Calculated properties

DFT-PBEsol gives UOsGa5 (P4/mmm) (+3% biaxial strain in the (100) plane, other dimensions held) a DOS within ~0.4 eV of E_F of 0.859 states/eV per atom, a largest local spin magnetic moment μ_spin of 1.812 μB, a ΔE vs. the undeformed cell of 27.41 meV/atom and a mean biaxial stress (tension positive) of 7.622 GPa.

DFT (r2SCAN) gives Mo3 Se3 Sn1 Te5 (No. 156) a DOS within ~0.4 eV of E_F of 0.217 states/eV per atom.

DFT (r2SCAN) predicts that Au1 Sb1 Sn1 (No. 198) (+2% biaxial strain in the (001) plane) has a DOS within ~0.4 eV of E_F of 0.406 states/eV per atom, a ΔE vs. the undeformed cell of 9.310 meV/atom and a mean biaxial stress (tension positive) of 2.775 GPa.

r2SCAN+rVV10 gives Al2 Cu6 Ir1 Ni3 (No. 156) a DOS within ~0.4 eV of E_F of 0.485 states/eV per atom.

optB88-vdW predicts that TaNb5C6 (Amm2) (on the lattice of TaNb5N6) has a DOS within ~0.4 eV of E_F of 0.708 states/eV per atom.

rVV10 gives Hf4NbS8Te2 (P3m1) (-1% uniaxial strain along [11-20]) a DOS within ~0.4 eV of E_F of 0.313 states/eV per atom, a ΔE vs. the undeformed cell of 0.810 meV/atom and a uniaxial stress (+ tensile, − compressive) of -1.160 GPa.

DFT (r2SCAN) predicts that Al1 Co1 Ir1 Mn1 (No. 216) has a DOS within ~0.4 eV of E_F of 0.607 states/eV per atom, a spin polarization near E_F of 40.04 % and a largest local spin magnetic moment μ_spin of 3.211 μB.

HISS predicts that YLu2Sc3Pd6 (Immm) (-0.5% uniaxial strain along [001]) has a DOS within ~0.4 eV of E_F of 0.473 states/eV per atom.

DFT (LDA) predicts that Y3NiLiCuAl3 (P-62c) (+1.6% biaxial strain in the (0001) plane) has a DOS within ~0.4 eV of E_F of 0.817 states/eV per atom.

DFT-PBEsol gives TaNbMn (Imma) (spins alternating (100) planes) a DOS within ~0.4 eV of E_F of 1.079 states/eV per atom, a largest local spin magnetic moment μ_spin of 0.000 μB and an energy referenced to the solution from a ferromagnetic initial guess of 7.14 meV per Mn atom.

DFT-PBEsol gives Fe2 Ir1 Rh6 Ti3 (No. 12) a DOS within ~0.4 eV of E_F of 0.971 states/eV per atom, a spin polarization near E_F of -17.82 % and a largest local spin magnetic moment μ_spin of 2.310 μB.

DFT (r2SCAN) predicts that Ge1 In2 S2 Te2 (No. 25) (at 0.5 GPa) has a DOS within ~0.4 eV of E_F of 0.261 states/eV per atom.

DFT (r2SCAN) predicts that ordered RuNi3Si1.5Ge0.5 (No. 6) (-1% biaxial strain in the (100) plane) has a DOS within ~0.4 eV of E_F of 0.566 states/eV per atom, a ΔE vs. the undeformed cell of 2.276 meV/atom and a mean biaxial stress (tension positive) of -3.092 GPa.

DFT-PBEsol predicts that Ag12 In3 Ni1 (No. 123) (+1.2% uniaxial strain along [001]) has a DOS within ~0.4 eV of E_F of 0.356 states/eV per atom, a ΔE vs. the undeformed cell of 0.267 meV/atom and a uniaxial stress (+ tensile, − compressive) of 0.607 GPa.

GFN1-xTB (tight binding) predicts that Pt3 S4 Se4 Sn1 (No. 156) (at 1 GPa) has a DOS within ~0.4 eV of E_F of 0.469 states/eV per atom.

hybrid DFT (HSE06) gives Ge4 Ir1 Ni4 Pd1 Si2 (No. 107) (+1.6% biaxial strain in the (100) plane) a DOS within ~0.4 eV of E_F of 0.339 states/eV per atom, a ΔE vs. the undeformed cell of 5.255 meV/atom and a mean biaxial stress (tension positive) of 3.770 GPa.

r2SCAN+D3(BJ)+SOC gives C8H6As2O2Te4 (No. 2) (at 1.5 GPa) a DOS within ~0.4 eV of E_F of 0.116 states/eV per atom.

DFT (r2SCAN) gives Pd5Bi (Cmme) (+2.25% uniaxial strain along [100], other dimensions held) a DOS within ~0.4 eV of E_F of 0.721 states/eV per atom, a ΔE vs. the undeformed cell of 5.193 meV/atom and a uniaxial stress (+ tensile, − compressive) of 4.310 GPa.

r2SCAN+D3(BJ) predicts that Bi4 Se3 (No. 166) (on the lattice of Sb4Se3) has a DOS within ~0.4 eV of E_F of 0.150 states/eV per atom.

DFT-PBEsol gives Co2 Ga3 (No. 116) a DOS within ~0.4 eV of E_F of 0.732 states/eV per atom.

DFT (LDA) gives TiIr2 (Pnma) a DOS within ~0.4 eV of E_F of 0.661 states/eV per atom.

hybrid DFT (HSE06) gives Ru6 Ta5 W1 (No. 71) a DOS within ~0.4 eV of E_F of 0.397 states/eV per atom.

DFT (r2SCAN) gives Cu1 In1 Sn1 (No. 131) a DOS within ~0.4 eV of E_F of 0.319 states/eV per atom.

DFT (r2SCAN) gives La5 Nb2 O12 (No. 12) (+1.5% uniaxial strain along [100]) a DOS within ~0.4 eV of E_F of 0.105 states/eV per atom, a ΔE vs. the undeformed cell of 1.723 meV/atom and a uniaxial stress (+ tensile, − compressive) of 2.488 GPa.